amorphous indium gallium zinc oxide with an atomic ratio of In:Ga:Zn = 1:4:1, Zn atom (neighbours O at 1.90, 1.99, 2.01 and 2.13 Å; H at 1.74 Å; nearest metal Zn at 2.96 Å; 1.74 Å from the defect) at interstitial H (charge 0; as H on metal; nearest metals Zn at 1.7 Å, Zn at 1.8 Å, Ga at 2.9 Å, Ga at 3.0 Å and In at 3.1 Å) | LAK on r2SCAN geometries (remark: a learned potential made the glass; the structure isn't a minimum in HSE06; this form is never the stable one in HSE06) | net s spin on the atom (in its PAW sphere): -0.011 electrons | net p spin on the atom (in its PAW sphere): 0.005 electrons | net d spin on the atom (in its PAW sphere): 0.082 electrons
amorphous indium gallium zinc oxide with an atomic ratio of In:Ga:Zn = 2:1:2, In atom (neighbours O at 2.08, 2.09, 2.11, 2.28 and 2.31 Å; nearest metal Ga at 3.06 Å; 3.32 Å from the defect) at interstitial H (charge 0; as H on metal; nearest metals Zn at 1.7 Å, Zn at 2.8 Å, Ga at 2.9 Å, In at 3.2 Å and In at 3.3 Å) | HSE06 on r2SCAN geometries (remark: a learned potential made the glass; the structure isn't a minimum in HSE06; this form is never the stable one in HSE06) | net s spin on the atom (in its PAW sphere): -0.001 electrons | net p spin on the atom (in its PAW sphere): -0.001 electrons | net d spin on the atom (in its PAW sphere): 0.000 electrons
amorphous ternary oxide containing gallium and zinc in a mole ratio of 1 to 1, Ga atom (neighbours O at 1.84, 1.90 and 1.91 Å; nearest metal Zn at 2.74 Å; 1.82 Å from the defect) with the most spin in its sphere at an O vacancy (charge +1; the missing O was bonded to 2 Ga and 1 Zn; nearest metals Zn at 1.5 Å, Ga at 1.8 Å, Ga at 3.0 Å, Ga at 3.1 Å and Ga at 3.3 Å) | LAK on r2SCAN geometries (remark: a learned potential made the glass; this form is never the stable one in HSE06) | net s spin on the atom (in its PAW sphere): 0.117 electrons | net p spin on the atom (in its PAW sphere): 0.100 electrons | net d spin on the atom (in its PAW sphere): 0.002 electrons
a-InGaZnO<sub>4</sub> (cooling rate 270 K/ps), In atom (neighbours O at 2.06, 2.11, 2.16, 2.19 and 2.23 Å; nearest metal In at 3.22 Å; 4.35 Å from the defect) at an O vacancy (charge +1; the missing O was bonded to 3 In and 1 Ga; nearest metals In at 2.1 Å, In at 2.3 Å, Ga at 2.7 Å, In at 2.8 Å and In at 3.6 Å) | HSE06 on r2SCAN geometries (remark: a learned potential made the glass; it may ionize in a larger cell; this form is never the stable one in HSE06) | net s spin on the atom (in its PAW sphere): 0.005 electrons | net p spin on the atom (in its PAW sphere): 0.001 electrons | net d spin on the atom (in its PAW sphere): 0.001 electrons
amorphous indium gallium zinc oxide with an atomic ratio of In:Ga:Zn = 1:1:2, Ga atom (neighbours O at 1.83, 1.84 and 1.87 Å; nearest metal Zn at 2.95 Å; 1.78 Å from the defect) with the most spin in its sphere at an O vacancy (charge +1; the missing O was bonded to 1 Ga and 2 Zn; nearest metals Ga at 1.8 Å, Zn at 2.0 Å, Zn at 2.4 Å, Zn at 3.5 Å and Zn at 3.7 Å) | HSE06 on r2SCAN geometries (remark: a learned potential made the glass; this form is never the stable one in HSE06) | net s spin on the atom (in its PAW sphere): 0.078 electrons | net p spin on the atom (in its PAW sphere): 0.091 electrons | net d spin on the atom (in its PAW sphere): 0.013 electrons
amorphous ternary oxide containing gallium and zinc in a mole ratio of 1 to 5, H atom (neighbours Zn at 1.71 Å (which has 3 O), Zn at 1.72 Å (3 O); nearest O at 2.60 and 2.62 Å) at an O vacancy holding one H (charge 0; as H on metal; the missing O was bonded to 1 Ga and 3 Zn; nearest metals Ga at 1.7 Å, Zn at 2.0 Å, Zn at 2.0 Å, Zn at 2.2 Å and Zn at 3.1 Å) | LAK on r2SCAN geometries (remark: a learned potential made the glass; this form is never the stable one in HSE06) | net s spin on the atom (in its PAW sphere): 0.020 electrons
amorphous In-Ga oxide (In:Ga = 1:2), Ga atom (neighbours O at 1.80, 1.84, 1.84 and 1.88 Å; nearest metal Ga at 2.95 Å; 2.62 Å from the defect) at interstitial H (charge 0; as H on metal; nearest metals Ga at 2.1 Å, Ga at 2.5 Å, In at 2.5 Å, Ga at 2.6 Å and Ga at 3.1 Å) | DFT (r2SCAN) (remark: a learned potential made the glass; this form is never the stable one in HSE06) | net s spin on the atom (in its PAW sphere): -0.001 electrons | net p spin on the atom (in its PAW sphere): -0.003 electrons | net d spin on the atom (in its PAW sphere): -0.001 electrons
amorphous indium gallium zinc oxide with an atomic ratio of In:Ga:Zn = 1:3:2, In atom (neighbours O at 2.06, 2.14, 2.24, 2.27, 2.34 and 2.46 Å; nearest metal Ga at 2.97 Å; 6.35 Å from the defect) at an O vacancy holding one H (charge 0; as H on metal; the missing O was bonded to 2 Ga and 1 Zn; nearest metals Ga at 1.7 Å, Zn at 2.0 Å, Ga at 2.8 Å, Ga at 3.3 Å and Ga at 3.3 Å) | DFT (r2SCAN) (remark: a learned potential made the glass; it may ionize in a larger cell; this form is never the stable one in HSE06) | net s spin on the atom (in its PAW sphere): 0.002 electrons | net p spin on the atom (in its PAW sphere): 0.001 electrons | net d spin on the atom (in its PAW sphere): 0.000 electrons